Calculated properties

[DFT-PBEsol] La₂FePdGe₄ in Amm2, #38, treated as non-magnetic: electronic density of states near the Fermi level (within about 0.4 eV) = 0.774 states/eV per atom, ΔE relative to the FM-initialized calculation = 3.32 meV per Fe atom
[DFT-PBEsol] G-phase MnAl₁₂: electronic density of states near the Fermi level (within about 0.4 eV) = 0.296 states/eV per atom
[DFT-PBEsol] B₃Al₄As₆Sb in Imm2, #44: electronic density of states near the Fermi level (within about 0.4 eV) = 0.083 states/eV per atom
[DFT-PBEsol] Ti₆Co₅Ir in Immm, #71: electronic density of states near the Fermi level (within about 0.4 eV) = 1.067 states/eV per atom, spin polarization near the Fermi level = 16.50 %, highest spin moment of any atom = 0.952 Bohr magnetons
[DFT-PBEsol] Hf8Ru3Ni in P4/mmm: electronic density of states near the Fermi level (within about 0.4 eV) = 0.951 states/eV per atom, modulus of rigidity (Hill average) = 72.78 GPa, Hill-averaged Young's modulus = 189.2 GPa, C11 = 286.4 GPa, C12 = 97.66 GPa, C13 = 109.8 GPa
[r2SCAN+rVV10] Rh₃Ni₃Ru₂Al₈ in P4mm, #99: electronic density of states near the Fermi level (within about 0.4 eV) = 0.287 states/eV per atom, total energy with respect to the P4/mmm configuration with 50% unlike-atom pairs = -7.554 meV/atom
[DFT-PBEsol] Ag₄IrNiAl₆ in P4mm, #99: electronic density of states near the Fermi level (within about 0.4 eV) = 0.324 states/eV per atom
[SCAN] CuAsN2 in P1: electronic density of states near the Fermi level (within about 0.4 eV) = 0.428 states/eV per atom
[optB88-vdW] Mn2N in Pbcn, no spin: electronic density of states near the Fermi level (within about 0.4 eV) = 1.335 states/eV per atom
[rev-vdW-DF2] ordered WVS₀.₅Te₃.₅ in P3m1, #156, biaxial ε∥ = +2%, (0001) plane: electronic density of states near the Fermi level (within about 0.4 eV) = 0.363 states/eV per atom, spin polarization near the Fermi level = -13.06 %, highest spin moment of any atom = 0.895 Bohr magnetons, strain energy = 8.222 meV/atom, average in-plane normal stress (+ tensile, − compressive) = 2.739 GPa
[HSE06+D3(BJ)] TaSn₂Pt₂Se₁₀ in P3̄m1, #164, +1.6% [11̄00] uniaxial strain, lateral dimensions fixed: electronic density of states near the Fermi level (within about 0.4 eV) = 0.158 states/eV per atom, strain energy = 2.623 meV/atom, σ_uniaxial (tensile > 0) = 2.399 GPa
[v2-sregTM] In12C2P3N in P1, +2.4% biaxial strain in the (001) plane: electronic density of states near the Fermi level (within about 0.4 eV) = 0.267 states/eV per atom
[DFT (r2SCAN)] NbVB₂ in Amm2, #38: electronic density of states near the Fermi level (within about 0.4 eV) = 0.281 states/eV per atom
[HSE12] Ni4V2Ge5 in Ibam, +2% uniaxial strain along [100]: electronic density of states near the Fermi level (within about 0.4 eV) = 0.353 states/eV per atom
[hybrid DFT (HSE06)] Zr2CrMnCo2 in Cmcm (remark: doubtful: the cell isn't fully relaxed): electronic density of states near the Fermi level (within about 0.4 eV) = 0.615 states/eV per atom, spin polarization near the Fermi level = -18.82 %, highest spin moment of any atom = 3.895 Bohr magnetons
[DFT (r2SCAN)] Co6In5Al in Cmmm: electronic density of states near the Fermi level (within about 0.4 eV) = 0.796 states/eV per atom, spin polarization near the Fermi level = -42.14 %, highest spin moment of any atom = 0.906 Bohr magnetons
[r2SCAN+SOC] Zr₃Bi₂Sb in Cmcm, #63: electronic density of states near the Fermi level (within about 0.4 eV) = 0.556 states/eV per atom
[DFT (r2SCAN)] pyrite-type MnTe₂: electronic density of states near the Fermi level (within about 0.4 eV) = 0.383 states/eV per atom, highest spin moment of any atom = 4.402 Bohr magnetons; vs observed: ordered moment 5 μB (pyrite, for Mn)
[DFT (r2SCAN)] MnSn₄ in Fmmm, #69: electronic density of states near the Fermi level (within about 0.4 eV) = 0.487 states/eV per atom, highest spin moment of any atom = 3.475 Bohr magnetons
[DFT-PBEsol] IrCo₆Ni₅ in Cmmm, #65, uniaxial strain ε = +4.5% along [001] (remark: doubtful: it relaxed to a cell whose proportions differ from the given one's by over 8%): electronic density of states near the Fermi level (within about 0.4 eV) = 1.207 states/eV per atom, spin polarization near the Fermi level = -50.48 %, highest spin moment of any atom = 1.735 Bohr magnetons, strain energy = 14.69 meV/atom, σ_uniaxial (tensile > 0) = 10.16 GPa
[DFT (r2SCAN)] ScMn₆Al₂Ge₄ in P6̄m2, #187, moments aligned ferromagnetically: electronic density of states near the Fermi level (within about 0.4 eV) = 0.548 states/eV per atom, spin polarization near the Fermi level = -19.94 %, highest spin moment of any atom = 2.451 Bohr magnetons
[DFT (r2SCAN)] MoAg7 in I4/mmm (remark: not the ground state): electronic density of states near the Fermi level (within about 0.4 eV) = 0.357 states/eV per atom, modulus of rigidity (Hill average) = 30.76 GPa, Hill-averaged Young's modulus = 83.70 GPa, highest Γ-point phonon frequency of the simulation cell = 182.2 cm^-1, highest spin moment of any atom = 3.214 Bohr magnetons, isotropic Poisson ratio (VRH) = 0.360
[AM05] CuMn₂O₄ in Fd3̄m, #227, magnetic configuration: parallel: electronic density of states near the Fermi level (within about 0.4 eV) = 0.420 states/eV per atom, spin polarization near the Fermi level = -81.70 %, highest spin moment of any atom = 2.265 Bohr magnetons
[hybrid DFT (HSE06)] V₆Cr₂Mo₃In in Immm, #71, at p = 6 GPa: electronic density of states near the Fermi level (within about 0.4 eV) = 0.538 states/eV per atom